First-principles data

the gas-phase dissociative electron attachment e⁻ + Se(NH2)(NEtMe) → Se(NH2) + NEtMe⁻ was studied in r²SCAN-D4//ωB97X-D3(BJ) (remark: not checked against measurements), where its thermodynamic energy threshold E_thr at 0 K equals 1.20 eV.
gaseous CoCl2(tmeda) (tmeda: tetramethylethylenediamine) was studied in PBE0-D3(BJ), where its dipole moment equals 8.48 D, its highest occupied molecular orbital (HOMO) energy equals -6.47 eV, its calculated HOMO-LUMO energy gap equals 5.11 eV, its zero point energy equals 602.7 kJ mol⁻¹, its standard-state entropy at 298 K equals 511 J/(mol K) and its harmonic ν̃ of the most intense IR band equals 3016 1/cm.